Calculated properties

With r²SCAN, we obtain for H4LaN12P6 (#39) a hole mass parallel to the c-axis of 1.4 m₀, a b-axis hole mass m_h,b of 3.8 m₀ and a m_h* (∥ a) of 14 m₀.

Calculations on Al2O6SiSr (#15) with r²SCAN yield an effective hole mass along a direction tilted 11° from the normal to the b–c plane of 1.6 m₀, an effective hole mass along a direction tilted 11° from the c axis of 3.5 m₀ and a b-axis hole mass m_h,b of 6.7 m₀.

Calculations on CuO3V (#8) with r²SCAN yield a hole effective mass along a* of 1.9 m₀, a b-axis hole mass m_h,b of 2.8 m₀ and a hole mass parallel to the c-axis of 5.5 m₀.

With r²SCAN+rVV10, we obtain for Cs2GeCl4 (I4/mmm) a hole effective mass in the ab plane of 0.14 m₀.

Calculations on Br6NpTl2 (#162) with r²SCAN+rVV10 yield a hole effective mass in the ab plane of 0.68 m₀ and a hole mass parallel to the c-axis of 2.2 m₀.

Calculations on NaSrCuF6 (P312) with r²SCAN yield a hole effective mass in the ab plane of 30 m₀.

With r²SCAN, we obtain for CaAgScF6 (P42nm) a hole effective mass in the ab plane of 4.8 m₀.

With r²SCAN, we obtain for GaMg2NaS4 (#121) a hole effective mass in the ab plane of 2.6 m₀ and a hole mass parallel to the c-axis of 2.5 m₀.

With r²SCAN+U, we obtain for HfO6Sc2V (#146) a hole effective mass in the ab plane of 13 m₀ and a hole mass parallel to the c-axis of 7.9 m₀.

Calculations on SrGaO(BO3) (Pccn) with r²SCAN yield a hole mass parallel to the c-axis of 3.4 m₀ and a m_h* (∥ a) of 4.9 m₀.

With r²SCAN+rVV10, we obtain for MoTeSe (P63mc) a hole effective mass in the ab plane of 0.95 m₀ and a hole mass parallel to the c-axis of 1.7 m₀.

With r²SCAN+rVV10, we obtain for Br6CuI2Na (#2) a hole mass m_h at 5 degrees from [110] of 0.87 m₀, a m_h* (15° from c*) of 1.8 m₀ and a hole mass m_h at 16 degrees from [1−10] of 7.1 m₀.

Calculations on CaP7 (#14) with r²SCAN yield an effective hole mass along a direction tilted 5° from the c axis of 2.7 m₀ and a hole mass transverse to that direction of 0.96 m₀.

Calculations on Pd2S3 (#59) with r²SCAN+rVV10 yield a b-axis hole mass m_h,b of 0.15 m₀, a hole mass parallel to the c-axis of 3.1 m₀ and a m_h* (∥ a) of 4.1 m₀.

With r²SCAN, we obtain for Bi2NpO6 (#58) a m_h* (∥ a) of 37 m₀.

Calculations on FLiO4SiSr2 (#11) with r²SCAN yield a b-axis hole mass m_h,b of 1.1 m₀, a hole effective mass along [101] of 3.1 m₀ and a hole mass m_h at 3 degrees from [10−1] of 44 m₀.

With r²SCAN+rVV10, we obtain for AuBr6CuK2 (#139) a hole effective mass in the ab plane of 0.20 m₀ and a hole mass parallel to the c-axis of 0.66 m₀.

With r²SCAN, we obtain for Sm7VO4Se8 (Pbam) a hole mass parallel to the c-axis of 8.1 m₀, a b-axis hole mass m_h,b of 39 m₀ and a m_h* (∥ a) of 46 m₀.

With r²SCAN, we obtain for NaErGeO4 (Pnma) a b-axis hole mass m_h,b of 1.5 m₀ and a hole mass parallel to the c-axis of 5.0 m₀.

With r²SCAN, we obtain for O6RhSnSr2 (#14) a b-axis hole mass m_h,b of 4.3 m₀, an effective hole mass along a direction tilted 6° from the c axis of 4.5 m₀ and an effective hole mass along a direction tilted 6° from the normal to the b–c plane of 10 m₀.

Calculations on Mo2N7Sr5 (#2) with r²SCAN yield a hole mass m_h at 8 degrees from [1−10] of 5.7 m₀ and a hole effective mass m_h* at 26° from [100] of 6.2 m₀.

With r²SCAN, we obtain for F6InLi3 (#14) a b-axis hole mass m_h,b of 4.5 m₀, an effective hole mass along a direction tilted 5° from the c axis of 11 m₀ and an effective hole mass along a direction tilted 5° from the normal to the b–c plane of 22 m₀.

Calculations on Ba3Hf2Se7 (#139) with r²SCAN+rVV10 yield a hole effective mass in the ab plane of 1.2 m₀ and a hole mass parallel to the c-axis of 0.54 m₀.

Calculations on Au2GeSe4Sr (#23) with r²SCAN+rVV10 yield a hole mass parallel to the c-axis of 0.29 m₀, a b-axis hole mass m_h,b of 0.49 m₀ and a m_h* (∥ a) of 1.9 m₀.

With r²SCAN, we obtain for CaMg2SbN (P4/mmm) a hole effective mass in the ab plane of 0.16 m₀ and a hole mass parallel to the c-axis of 1.0 m₀.

Calculations on CuNiSbS3 (P212121) with r²SCAN yield a m_h* (∥ a) of 0.66 m₀, a hole mass parallel to the c-axis of 1.1 m₀ and a b-axis hole mass m_h,b of 1.9 m₀.

With r²SCAN+rVV10, we obtain for C8H9NO6 (#7) an effective hole mass along a direction tilted 10° from the normal to the b–c plane of 1.6 m₀ and an effective hole mass along a direction tilted 10° from the c axis of 2.9 m₀.

With r²SCAN+rVV10, we obtain for P6Sn2Sr5 (#55) a hole mass parallel to the c-axis of 0.22 m₀, a b-axis hole mass m_h,b of 2.4 m₀ and a m_h* (∥ a) of 6.3 m₀.

With r²SCAN, we obtain for AcO3Sc (#74) a m_h* (∥ a) of 0.87 m₀, a hole mass parallel to the c-axis of 2.0 m₀ and a b-axis hole mass m_h,b of 2.8 m₀.

Calculations on Br9Cs3Ge2 (#156) with r²SCAN+rVV10 yield a hole effective mass in the ab plane of 1.0 m₀ and a hole mass parallel to the c-axis of 3.4 m₀.

With r²SCAN+rVV10, we obtain for As5Ba8Cl (#82) a hole effective mass in the ab plane of 1.2 m₀ and a hole mass parallel to the c-axis of 0.87 m₀.

With r²SCAN+U, we obtain for BaNiO5Pr2 (#71) a m_h* (∥ a) of 0.86 m₀, a hole mass parallel to the c-axis of 3.3 m₀ and a b-axis hole mass m_h,b of 17 m₀.